gaseous ZnMe(O2CH), name: (formato)(methyl)zinc by PBE0-D3(BJ)//ωB97X-D3(BJ) (remark: not checked against measurements) -> vertical ionization energy 10.29 eV, adiabatic ionization energy 9.72 eV, adiabatic electron affinity 0.14 eV, anion vertical detachment energy 1.21 eV
gaseous ClF, name: chlorine monofluoride by CCSD(T)//ωB97X-D3(BJ) (remark: not checked against measurements) -> vertical ionization energy 12.68 eV, adiabatic ionization energy 12.58 eV, vertical electron affinity 0.34 eV, adiabatic electron affinity 2.24 eV, anion vertical detachment energy 4.08 eV
gaseous LaCl2(NHMe), name: dichloro(methylamido)lanthanum by B2GP-PLYP-D3(BJ)//ωB97X-D3(BJ) (remark: not checked against measurements) -> vertical ionization energy 8.91 eV, adiabatic ionization energy 8.00 eV, vertical electron affinity 0.85 eV, adiabatic electron affinity 0.93 eV, anion vertical detachment energy 1.06 eV
gaseous CdH, name: cadmium monohydride by ωB97M-V//ωB97X-D3(BJ) (remark: not checked against measurements) -> vertical ionization energy 7.51 eV, adiabatic ionization energy 7.48 eV, vertical electron affinity 0.86 eV, adiabatic electron affinity 0.98 eV, anion vertical detachment energy 1.09 eV
gaseous SbH2(NEtMe), name: (ethylmethylamido)dihydridoantimony by ωB97M-V//ωB97X-D3(BJ) (remark: not checked against measurements) -> vertical ionization energy 8.12 eV
gaseous Ti(OH)3, name: trihydroxotitanium by ωB97M-V//ωB97X-D3(BJ) (remark: not checked against measurements) -> vertical ionization energy 7.77 eV, adiabatic ionization energy 7.46 eV, adiabatic electron affinity 0.18 eV, anion vertical detachment energy 0.93 eV
gaseous SbBr3, name: antimony tribromide by PBE0-D3(BJ)//ωB97X-D3(BJ) (remark: not checked against measurements) -> vertical ionization energy 9.78 eV, adiabatic ionization energy 9.59 eV, vertical electron affinity 0.73 eV, adiabatic electron affinity 2.05 eV, anion vertical detachment energy 3.58 eV
gaseous GeF2Cl, name: chlorodifluorogermyl radical by CCSD(T)//ωB97X-D3(BJ) (remark: not checked against measurements) -> vertical ionization energy 10.66 eV, adiabatic ionization energy 9.34 eV, vertical electron affinity 3.00 eV, adiabatic electron affinity 3.81 eV, anion vertical detachment energy 4.56 eV